{"compound": "CdBe3Se4", "space_group": "P-43m, #215", "method": "r²SCAN", "volume [Å³ per atom]": 19.9}
{"compound": "AgIn3La2S8", "space_group": "Imm2, #44", "method": "revTPSS", "remark": "doubtful: it includes the strain energy of another functional's geometry", "ΔH_f [eV per atom]": -1.00}